DFT results

junction of two C40-phase VSi2(0001) electrodes separated by a layer of Cl with an areal density of 7 atoms nm⁻², stack given from the bottom upwards, close-packed rows aligned
functional: r2SCAN
remark: an idealized interface
net charge per unit area of the Cl from Bader analysis: -5.0 e/nm²

W/Cl/W sandwich with bcc (110) leads and an Cl coverage of 3.5 atoms/nm², stack given from the bottom upwards, close-packed rows aligned
functional: r2SCAN
remark: an idealized interface; a lower structure may exist
net charge per unit area of the Cl from Bader analysis: -2.7 e/nm²